Simulation summary

r²SCAN predicts that wurtzite GaN with Ca on 4.17% of the cation sites and Ta on 2.08% of the cation sites (stress-free, one quasi-random Ga45Ca2TaN48 cell, uniform polarization reversal through the layered hexagonal structure) (remark: the same calculation in r2SCAN+rVV10 missed its lab check; real films switch at far lower fields) has a forward intrinsic coercive field (maximum-slope estimate from the switching path) of 36.8 MV/cm and an intrinsic coercive field from the maximum slope of the switching path, backward of 36.8 MV/cm.
LDA gives charge-compensated Mo-doped polar orthorhombic ZrO2 (Pca2_1) with Mo on 12.5% and vacancies on 6.25% of the cation sites (fully relaxed, one Zr26Mo4O64 SQS, uniform switching through the tetragonal P4_2/nmc structure) (remark: the same calculation in r2SCAN+rVV10 missed its lab check; the tetragonal structure is distorted; real films switch at far lower fields) a forward intrinsic coercive field (maximum-slope estimate from the switching path) of 33.1 MV/cm and an intrinsic coercive field from the maximum slope of the switching path, backward of 27.9 MV/cm.
r²SCAN gives polar orthorhombic (Pca21) HfO2 with Y on 12.5% of the cation sites and Ta on 12.5% of the cation sites (stress-free, one quasi-random Hf24Y4Ta4O64 cell, uniform polarization reversal with the polar and spacer layers swapping roles) (remark: the same calculation in r2SCAN+rVV10 missed its lab check; another path to the same state is lower; real films switch at far lower fields) a forward intrinsic coercive field (maximum-slope estimate from the switching path) of 10.9 MV/cm and an intrinsic coercive field from the maximum slope of the switching path, backward of 19.0 MV/cm.
r2SCAN+rVV10 predicts that Hf0.5Zr0.5O2:Al (Pca2₁, 6.25% cation-site substitution, 1.56% of O sites vacant for charge balance) ((001) film, -1% biaxial strain, Hf15Zr15Al2O63 SQS cell, homogeneous polarization switching via the tetragonal phase) (remark: this method missed its lab check; the tetragonal structure is distorted; real films switch at far lower fields) has a forward intrinsic coercive field (maximum-slope estimate from the switching path) of 8.8 MV/cm and an intrinsic coercive field from the maximum slope of the switching path, backward of 6.4 MV/cm.